DFT results

Task: estimate the transition-state theory on r2SCAN+rVV10 result for RuO4 adsorbed on bare Ru(10-10) (0.92 nm² cell, gas at 10 Pa) (remark: a bond of the adsorbed molecule is much longer than in the gas; r2SCAN+rVV10's magnetism here may be an artefact).
Answer: log10 of the equilibrium fractional coverage by the intact molecule, ignoring reactions (250 °C) 0.0

Q: What does transition-state theory on r2SCAN+rVV10 give for the reaction [C6H5N]H* + MoCl5 → [C6H5N]MoCl4* + HCl at a full inhibitor layer of aniline (bound by aniline + OH* → C6H6N* + H2O; 4.9 per nm²) on hydroxylated wurtzite ZnO(0001) (5.6 bridging OH/nm²) (1.44 nm² periodic slab, gas held at 10 Pa) (remark: not checked against measurements; from a constrained structure, not a true saddle; the adsorbed precursor is ionized, so this holds only at about one per cell; the final products' energy is unknown; the polar slab has an unscreened field; with estimated vibrations)?
A: The log10 of the net rate per site in s⁻¹, ignoring competing reactions (250 °C) is -32.0, the log10 of the net rate per site in s⁻¹, ignoring competing reactions (400 °C) is -25.0 and the log10 of the net rate per site in s⁻¹, ignoring competing reactions (550 °C) is -20.6.

Task: estimate the optB88-vdW//r2SCAN+rVV10 result for the reaction O-H* + Y(MeCp)3 → O-Y(MeCp)2* + MeCpH (Y(MeCp)3 = tris(methylcyclopentadienyl)yttrium) at a full inhibitor layer of butanethiol (bound by BuSH + OH* → C4H9S* + H2O; 3.3 per nm²) on a-HfO<sub>2</sub> (6.7 OH/nm²) (simulation cell cross-section 1.19 nm²) (remark: not checked against measurements; a surface atom is drawn up, over an unknown barrier; one patch of a glass that a learned potential made; the separated products may be too high).
Answer: reaction energy (from the separated reactants to the separated products) -0.09 eV

Q: What does rev-vdW-DF2//r2SCAN+rVV10 give for the reaction MoCl5 → MoCl4* + Cl* at a full inhibitor layer of CF3C2H4SH (bound by CF3C2H4SH → C3H4SF3* + ½ H2; 5.6 per nm²), less one molecule per cell, on clean TiN(100) surface (simulation cell cross-section 1.78 nm²) (remark: not checked against measurements; a product has no bond to the surface, and might desorb)?
A: The reaction energy (from the separated reactants to the adsorbed products) is -0.63 eV.

Q: What does transition-state theory on rev-vdW-DF2//r2SCAN+rVV10 give for the reaction O-H* + Ir(MeCp)(chd) → O-Ir(MeCp)(chd·H)* (Ir(MeCp)(chd) = (1,3-cyclohexadiene)(methylcyclopentadienyl)iridium) at a full inhibitor layer of (dimethylamino)trimethylsilane (bound by SiMe3(NMe2) + H* → SiC3H9* + C2H7N; 2.8 per nm²) on a-SiO<sub>2</sub> (4.1 OH/nm²) (1.45 nm² periodic slab, gas held at 10 Pa) (remark: not checked against measurements; from a constrained structure, not a true saddle; one patch of a glass that a learned potential made; the slab has a lower form; with estimated vibrations)?
A: The log10 of the rate constant of the reaction from the adsorbed state in s⁻¹ (250 °C) is -40.0.

Task: estimate the transition-state theory on optB88-vdW//r2SCAN+rVV10 result for the reaction C4H11OSi* → CH3* + C3H8OSi* at a full inhibitor layer of methoxytrimethylsilane (bound by SiMe3(OMe) → SiC4H11O* + ½ H2; 2.6 per nm²) on Mo(110) (clean surface) (simulation cell cross-section 1.54 nm²) (remark: r2SCAN+rVV10 missed its lab check on layers' densities and losses; a higher saddle may lie on the way; other bonds change too; with estimated vibrations).
Answer: Arrhenius activation energy of the forward reaction (250 °C) 0.87 eV, log10 of the rate constant of the forward reaction in s⁻¹ (250 °C) 4.5 and log10 of the forward rate per site in s⁻¹, ignoring the reverse reaction (250 °C) 4.5

Task: estimate the transition-state theory on optB88-vdW//r2SCAN+rVV10 result for the reaction Mo(CO)6 → Mo(CO)5* + CO at a full inhibitor layer of octylphosphonic acid (bound by OctPO3H2 → OctPO3H2*; 4.5 per nm²), less one molecule per cell, on a-Al<sub>2</sub>O<sub>3</sub> (7.2 OH/nm²) (1.11 nm² periodic slab, gas held at 10 Pa) (remark: not checked against measurements; a higher saddle may lie on the way; an unconfirmed saddle; one patch of a glass that a learned potential made; the reference layer relaxed to a lower form; the slab has a lower form; with estimated vibrations).
Answer: log10 of the rate constant of the reaction from the adsorbed state in s⁻¹ (250 °C) -10.8

Task: estimate the transition-state theory on r2SCAN+rVV10 result for the reaction HfCp(NMe2)3 → Hf(C5H5)(NMe2)2* + NMe2* (HfCp(NMe2)3 = (cyclopentadienyl)tris(dimethylamido)hafnium) at a full inhibitor layer of isopropanol (bound by iPrOH → C3H7O* + ½ H2; 3.4 per nm²), less one molecule per cell, on Cu(111) (clean surface) (1.48 nm² periodic slab, gas held at 10 Pa) (remark: not checked against measurements; a lower path may exist; the inhibitors move aside, over an unknown barrier; the product can fall back, so it assumes a further step that takes 1 s; with estimated vibrations).
Answer: log10 of the net rate per site in s⁻¹, ignoring competing reactions (150 °C) -29.3, log10 of the net rate per site in s⁻¹, ignoring competing reactions (250 °C) -27.0 and log10 of the net rate per site in s⁻¹, ignoring competing reactions (350 °C) -25.4

Q: What does transition-state theory on rev-vdW-DF2//r2SCAN+rVV10 give for the reaction SiH2I2 → SiH2I* + I* at a full inhibitor layer of aniline (bound by aniline → C6H6N* + ½ H2; 2.7 per nm²), less one molecule per cell, on bare W(110) (1.48 nm² cell, gas at 10 Pa) (remark: not checked against measurements; an upper limit; with estimated vibrations)?
A: The log10 of the reaction probability per collision (400 °C) is 0.0.

Q: What does transition-state theory on optB88-vdW//r2SCAN+rVV10 give for the reaction N-H* + Ru(EtCp)2 → N-Ru(EtCp)* + EtCpH (Ru(EtCp)2 = bis(ethylcyclopentadienyl)ruthenium) at a full inhibitor layer of (3-aminopropyl)triethoxysilane (bound by APTES → SiC9H22NO3* + H*; 1.7 per nm²), less one molecule per cell, on amorphous Si3N4 with 4.3 NH2 and 4.3 NH per nm² (1.16 nm² cell, gas at 10 Pa) (remark: not checked against measurements; an unconfirmed saddle; its edge-sharing tetrahedra may be unusually reactive; one patch of a glass that a learned potential made; the slab has a lower form; with estimated vibrations)?
A: The Arrhenius activation energy of the reaction from the adsorbed state (250 °C) is 2.34 eV, the log10 of the rate constant of the reaction from the adsorbed state in s⁻¹ (250 °C) is -9.6, the log10 of the reverse rate constant in s⁻¹ (250 °C) is 10.5 and the log10 of the reaction probability per collision (250 °C) is -16.7.

Q: What does r2SCAN+rVV10 give for the reaction MoCl5 → MoCl4* + Cl* at a full inhibitor layer of aniline (bound by aniline → aniline*; 1.3 per nm²) on Ir(111) (clean surface) (simulation cell cross-section 1.59 nm²) (remark: not checked against measurements)?
A: The transition-state energy (relative to the separated reactants) is -4.16 eV, the activation barrier (from the adsorbed state) is 0.28 eV, the shift of the transition-state energy by the inhibitor (inhibited less uninhibited surface, each at its best site) is -0.15 eV and the reaction energy (from the separated reactants to the adsorbed products) is -5.24 eV.

Q: What does transition-state theory on r2SCAN+rVV10 give for tricarbonyl(cycloheptatriene)molybdenum adsorbed on bare c-TaN(100) (distorted) (simulation cell cross-section 1.54 nm²) (remark: not checked against measurements; a structure isn't fully relaxed; its electronic state is in doubt; the adsorbed molecule has a nearly broken bond; the ideal slab's distortion is peculiar to this cell)?
A: The Arrhenius activation energy of molecular desorption (250 °C) is 3.84 eV, the log10 of the prefactor of molecular desorption in s⁻¹ (250 °C) is 21.0, the log10 of the rate constant of molecular desorption in s⁻¹ (150 °C) is -24.7, the log10 of the rate constant of molecular desorption in s⁻¹ (250 °C) is -16.0, the log10 of the rate constant of molecular desorption in s⁻¹ (350 °C) is -10.0 and the log10 of the rate constant of molecular desorption in s⁻¹ (450 °C) is -5.8.

Task: estimate the r2SCAN+rVV10 result for the reaction C2H5O* + H2O → EtOH + OH* at a full inhibitor layer of ethanol (bound by EtOH + OH* → C2H5O* + H2O; 3.4 per nm²) on amorphous MoO3 with 4.1 OH per nm² (a model of molybdenum's native oxide) (1.46 nm² cell) (remark: this method missed its lab check on layers' densities and losses; one patch of a glass that a learned potential made).
Answer: activation barrier (from the adsorbed state) 0.76 eV, transition-state energy (relative to the separated reactants) 0.25 eV and reaction energy (from the separated reactants to the separated products) 0.08 eV